Computed values

## aqueous [Ce(H2P2O7)(H2O)7]⁺, capped square antiprismatic, doublet, ligand bound by 2 phosphoryl O, protonated at phosphoryl O ×2; ligand, in any protonation state: pyrophosphate
B3LYP-D4/C-PCM with 12 explicit outer waters results
average bond distance between Ce and the phosphoryl O of the ligand: 2.556 angstrom
mean Ce–O(H2O) bond length: 2.637 angstrom
no. of H-bonds donated to outer H₂O: 10
n$_{HB}$ accepted from outer-shell waters: 7